According to RPBE, interstitial N at the coincidence interface of RuAl(110) with Ti-terminated TiN(111) (one solute atom per 1.64 nm², matched at 13:21 surface cells, rotated by 11.3°, TiN strained by 1.7% and -1.2%) (remark: the same calculation in r2SCAN missed its lab check; an idealized interface, with no sites tried inside the TiN; the conductor would break within itself first) has a Rice-Wang strengthening energy per solute atom (positive = strengthening, negative = embrittling), solute remaining on the TiN surface of -0.98 eV.

At the PBE0-D3(BJ) level, the gas-phase reaction InH3(NCMe) → InH3 + MeCN (NCMe: acetonitrile) shows a d_reactant(In-N), leaving ligand of 2.409 Å, a total Wiberg-Mayer bond index to the leaving ligand of 0.34, a relaxed bond force constant k_relaxed for the bond that dissociates of 45 N/m, a Q_Bader(L), L = leaving ligand, reactant geometry of 0.05 e and an electronic bond dissociation energy without fragment relaxation of 63 kJ/mol.

At the transition-state theory on PBE0-D3(BJ) level, the gas-phase reaction BiH2(NMe2) → BiH + HNMe2 (remark: not checked against measurements; the products need a change of spin) shows a common logarithm of the unimolecular rate coefficient in the high-pressure limit (s⁻¹), 200 °C of -1.3, a common logarithm of the unimolecular rate coefficient in the high-pressure limit (s⁻¹), 300 °C of 1.2 and a common logarithm of the unimolecular rate coefficient in the high-pressure limit (s⁻¹), 400 °C of 3.0.

According to r2SCAN+rVV10, the reaction SiH3CH3(g) → SiH2CH3* + H* (dissociative adsorption; SiH2CH3 goes to the Sn atom and H to the Ge atom) at neighbouring atoms of two dimers in one row (bare Ge and bare Sn) on clean Ge(001)-(2×1) surface (2.56 nm² simulation cell) has a d_Si-Sn (new bond, final state) of 2.58 Å and a d_H-Ge (new bond, final state) of 1.55 Å.

According to ωB97M-V/SMD//B3LYP-D4, the aqueous cleavage of the Si-Si bond of SiH(OH)-SiH2 in the ring SiH(OH)(SiH2)3 (a cluster model of amorphous silicon) by HF2⁻ (associative pathway, 3 additional explicit waters, etchant concentration 1 mol/L) (remark: this method missed its lab check) has a G(reactant complex) − G(separated reactants) at 25 °C of 23.9 kJ/mol, an activation free energy from the separated reactants to the first transition state (Si–F bond formation) at 25 °C of 43.3 kJ/mol, a Gibbs free energy of the first intermediate (adduct) relative to the separated reactants at 25 °C of 21.8 kJ/mol, a Gibbs energy change from the separated reactants to transition state 2 (Si–Si bond scission) at 25 °C of 24.3 kJ/mol, a G(INT2) − G(separated reactants) at 25 °C (bond broken, new group on the center) of -5.4 kJ/mol and a Gibbs free energy change at 25 °C from the separated reactants to the third transition state (2 H transfers) of 5.8 kJ/mol.

At the harmonic transition-state theory on RPBE//rev-vdW-DF2 level, conversion of the ring species cyclo[CH₂CH₂CH₂CH₂CH₂]* to cyclo[CH₂CH₂CH₂CH₂CH]* with release of H* onto Co/Si-terminated CoSi(100) (remark: the reactant is unbound in this method, so this means little) shows a 200 °C forward rate constant, log10(k/s⁻¹) of 3.9, a 300 °C forward rate constant, log10(k/s⁻¹) of 5.4 and a 400 °C forward rate constant, log10(k/s⁻¹) of 6.4.

At the HISS level, Ge_In with added H near the a-HfO₂/a-In₃GaZn₂O₈ interface (within non-crystalline In₃GaZn₂O₈, 3.3 Å from interface no. 1) (remark: one site in one model; a metastable level in HSE06; the same calculation in HSE06 missed its lab check) shows an E(+1/0) − EV, with EV of amorphous In₃GaZn₂O₈ of 2.17 eV.

At the hybrid DFT (HSE06) level, amorphous In-Ga-Zn oxide (In:Ga:Zn = 10:1:1) (remark: a learned potential made the glass) shows a fraction of the highest occupied orbital localized on In of 5 %, a fraction of the highest occupied orbital localized on Ga of 0 %, a fraction of the highest occupied orbital localized on Zn of 7 % and a fraction of the highest occupied orbital localized on O of 88 %.

At the DFT (r2SCAN) level, hcp-Ru STGB (101̄2)[12̄10] with Cl solute (substitutional at the most compressed Ru site, one solute per 0.69 nm²) (remark: this method missed its lab check) shows a segregation energy from substitutional solution in bulk ruthenium (negative when the solute is bound) of -1.04 eV.

At the ωB97M-V//ωB97X-D3(BJ) level, the gas-phase dissociation SnMe3(SiMe3) → SnMe3 + SiMe3 (remark: not checked against measurements) shows a dissociation energy at 0 K of 2.98 eV.

At the r2SCAN+rVV10 level, phenol adsorbed on bare Mo(110) (molecularly adsorbed at 0.89 per nm²) shows a net Bader charge of the adsorbate of -1.01 e and an adsorption-induced work function change of -0.87 eV.

According to r2SCAN+rVV10, tetragonal P42/nmc ZrO₂ with Sc substituting 6.25% of the cation sites and charge-compensating vacancies on 1.56% of the O sites (lattice-matched to the polar phase's (111) plane under -1% biaxial strain, own minimum-energy orientation, cation disorder from a single Zr₃₀Sc₂O₆₃ SQS) (remark: not checked against measurements) has a direction-averaged optical permittivity of 5.07.

According to B2GP-PLYP-D3(BJ)//ωB97X-D3(BJ), the gas-phase dissociative ionization e⁻ + SnEt2Cl → SnEt2 + Cl⁺ + 2 e⁻ (remark: not checked against measurements) has a thermodynamic energy threshold E_thr at 0 K of 15.92 eV.

According to scalar-relativistic r2SCAN, a neutral Ga atom interacting with a neutral Ta atom in vacuum (lowest-energy spin-unrestricted solution found) has a ⟨S²⟩ at 1.4 Å of 2.02, a ⟨S²⟩ at 1.5 Å of 2.02, a ⟨S²⟩ at 1.6 Å of 2.03, a ⟨S²⟩ at 1.8 Å of 2.05, a ⟨S²⟩ at 2 Å of 6.07 and a ⟨S²⟩ at 2.2 Å of 12.01.

According to one-shot HSE06 on r2SCAN+rVV10 orbitals and geometries, an unsupported 8-cation-layer (110) slab cleaved from ferroelectric o-HfO₂ (Pca21) (c as the polar axis, uptake of 3 HCl per surface in a 36 Å² cell) (remark: not checked against measurements; some molecules are loosely bound and turn easily; sensitive to the arrangement of H; the k-mesh can miss a band edge) has an ionisation potential referenced to the higher of the two faces' vacuum levels of 8.60 eV, an ionization potential (IP) at the face with the lower vacuum level of 8.42 eV, an electron affinity referenced to the higher of the slab's two vacuum levels of 3.26 eV, an electron affinity Eea of the termination with the lower vacuum energy of 3.09 eV and a theoretical bandgap energy (counting any surface states) of 5.33 eV.

At the PBEsol on HSE06 geometries level, a F–N defect pair (F_O–N_O) in bixbyite In₂O₃ (No. 206) (charge +1, spin 1/2, about C1 symmetry, nucleus: In with 5 O at 2.09 to 2.21 Å and 1 N at 2.54 Å, 2.54 Å from the atom with the most spin) shows a spin density integrated over the atom's Voronoi cell of 0.015 electrons.

According to PBEsol + Boltzmann transport with a constant mean free path, SrNi₂Ge₂ (No. 139) (r2SCAN-relaxed structure) (remark: the same calculation in r2SCAN missed its lab check) has an ordinary low-field Hall coefficient RH for B ∥ a at 295 K (negative for electrons) of 0.090 ×10⁻¹⁰ m³/C, a normal Hall coefficient at 295 K in a weak magnetic field parallel to c (negative for n-type conduction) of 0.622 ×10⁻¹⁰ m³/C and an orientation-averaged normal Hall coefficient at 295 K (low field, negative for n-type conduction) of 0.267 ×10⁻¹⁰ m³/C.

At the r2SCAN+rVV10 level, the reaction [C5H7O2]* + Mo(CO)6 → [C5H7O2]Mo(CO)5* + CO at a full inhibitor layer of acetylacetone (enol) (bound by Hacac + NH2* → C5H7O2* + NH3; 3.4 per nm²), less one molecule per cell, on non-crystalline Si₃N₄ with 4.3 surface NH₂ and 4.3 surface NH per square nanometer (1.16 nm² periodic slab model) (remark: not checked against measurements; an unconfirmed saddle; its edge-sharing tetrahedra may be unusually reactive; one patch of a glass that a learned potential made; the slab has a lower form) shows a transition-state energy relative to the separated reactants of 0.59 eV and a barrier height measured from the adsorbed state of 1.24 eV.

At the r2SCAN on r2SCAN+rVV10 geometries level, one CH4 molecule in a-Si:H supercell of composition H₁₂Si₁₀₈ (hydrogen atomic fraction 10%) (remark: not checked against measurements; a learned potential made the glass) shows an energy of solution at the energetically preferred site (w.r.t. the free gas, negative means bound, median of 5 model cells) of 0.33 eV.

According to hybrid DFT (HSE06), amorphous indium gallium zinc oxide (In:Ga:Zn = 3:1:1 in atomic ratio) with interstitial hydrogen (168-atom cell, configuration 1, Fermi energy at the conduction band edge, ½H₂ reference) (remark: a learned potential made the glass; the activation energy is too high, to judge by measurements) has a combined formation (lowest) and long-range migration energy, E_f + Eb, in the +1 charge state of 0.02 eV.

At the r2SCAN+rVV10 level, HfCl4 adsorbed on a full inhibitor layer of pyrrole (bound by pyrrole → C4H4N* + ½ H2; 4.0 per nm²) on bare (111) face of copper (1.48 nm² periodic slab model) (remark: the inhibitors move aside, over an unknown barrier) shows a d_min(Cl_molecule–Cu_surface) of 2.45 Å, a closest approach of the molecule's Hf to any inhibitor N atom of 2.21 Å, an elevation of the precursor's Hf above the highest non-hydrogen atom of the undisturbed layer of 0.2 Å and a Bader charge of the adsorbate of -0.07 e.

According to PBE0-D3(BJ)//ωB97X-D3(BJ), the electron-induced ion-pair dissociation of gaseous GeH₂(NH₃) into NH₃⁺ and GeH₂⁻ (remark: not checked against measurements) has a thermodynamic energy threshold E_thr at 0 K of 9.83 eV.

According to RPBE, an isolated Au adatom on O-terminated TiN(111) (a full O monolayer in place of the next N layer) (remark: the same calculation in r2SCAN+rVV10 missed its lab check on barriers; the adatom is metastable, as it's lower once it enters or rearranges the surface; an idealized termination) has a lowest hopping diffusion barrier of 0.055 eV.

According to optB88-vdW//r2SCAN+rVV10, the reaction pyridine → C5H5N(H)* (in which the surface's O-H bond parts, with what it took from the surface in brackets) on OH-terminated amorphous Ta₂O₅ (4.7 OH nm⁻²) (1.27 nm² periodic slab model) (remark: not checked against measurements; one patch of a glass that a learned potential made; the product isn't quite the equation's; the slab has a lower form) has an energy of the adsorbed products relative to the separated reactants of -1.30 eV.

At the PBEsol ΔSCF on r2SCAN geometries level, Al on the Si site in sinoite (Si₂N₂O) (charge -1, atom: Si with 1 O at 1.58 Å and 3 N at 1.73 to 1.74 Å, 3.1 Å from the defect) (remark: such values missed their lab check; the frozen core may make Si's shifts 10 to 20% too large) shows a Si 2p core-level shift relative to the perfect crystal of -0.97 eV.

At the RPBE on r2SCAN geometries level, an extra In atom in amorphous Ti37Al27C36 (relaxed from the largest voids, mean over sites) (remark: not checked against measurements; a learned potential made the glass) shows a formation energy in the In-rich limit (bulk In reference) of 1.33 eV.

According to HSE06 on r2SCAN geometries, an O atom (bonded to 3 In; 3.59 Å from the defect) at an O vacancy (charge +2; the missing O was bonded to 2 In, 1 Ga and 1 Zn; nearest metals In at 2.3 Å, In at 2.3 Å, Zn at 2.5 Å, Ga at 2.9 Å and Ga at 3.2 Å) in amorphous form of InGaZnO₄ (remark: such values missed their lab check; a learned potential made the glass) has a C_Q (e²qQ/h) of ¹⁷O of 5.55 MHz.

According to DD-PBE0 on HSE06 geometries, Mg on Zn's site next to a vacancy of Zn in wurtzite ZnO (P63mc) (charge 0, spin 1, about C1 symmetry) has an integrated spin density summed over all Mg sites of 0.00 electrons, an integrated spin density summed over all O sites of 1.96 electrons and an integrated spin density summed over all Zn sites of 0.04 electrons.

At the HSE06-D3//r2SCAN+rVV10 level, CoCp(CO)2 adsorbed on Ge(100)-(2×1), with one H on each dimer atom (molecularly adsorbed at 0.78 per nm²) (remark: not checked against measurements) shows an energy of adsorption, negative when adsorption is favorable of -0.54 eV.

According to r2SCAN ΔSCF on r2SCAN+rVV10 geometries, an N atom (in a molecule with no bond to the surface; bonded to H and 2 Si; accepting an H bond from O, donating an H bond to O) of intact adsorbed SiMe3(NHSiMe3) on amorphous SiO₂ with a surface OH density of 4.1 nm⁻² (coverage = 0.69/nm2) (remark: not checked against measurements; one small patch, and a learned potential made the glass; the surface is metastable, as it has a lower form) has a core-level N 1s binding-energy shift (relative to N bonded to H and 2 Si in gaseous SiMe3(NHSiMe3)) of 0.13 eV, an initial-state part of the N 1s shift (relative to N bonded to H and 2 Si in gaseous SiMe3(NHSiMe3)) of 0.89 eV and a final-state (screening) part of the N 1s shift (relative to N bonded to H and 2 Si in gaseous SiMe3(NHSiMe3)) of -0.76 eV.

According to hybrid DFT (HSE06), a vacancy of N in wurtzite AlN (P63mc) (net spin 0 μB at charge -1 and 1 μB at charge -2) (remark: the spin is unsure; a lower electronic state was found; such values missed their lab check) has a Franck–Condon shift dFC in charge state -1, from the geometry of charge state -2 of 1.00 eV, a Huang–Rhys S of the final charge state -1 after a vertical transition at the geometry of charge state -2 of 25, an effective vibrational energy ħΩ of the charge -1 state along the -1/-2 configuration coordinate of 34 meV, a Franck–Condon shift dFC in charge state -2, from the geometry of charge state -1 of 0.89 eV, a Huang–Rhys S of the final charge state -2 after a vertical transition at the geometry of charge state -1 of 22 and an effective vibrational energy ħΩ of the charge -2 state along the -1/-2 configuration coordinate of 34 meV.

At the DFT (LDA) level, In/Ta co-doped orthorhombic Pbcn HfO₂ with 3.12% In and 3.12% Ta on the cation sites (fully relaxed, single Hf₃₀InTaO₆₄ SQS) (remark: not checked against measurements) shows a min(apc, bpc, cpc) of 4.877 Å, an intermediate axis length of the pseudocubic unit cell of 5.148 Å and a long-axis lattice parameter of the pseudocubic cell of 5.650 Å.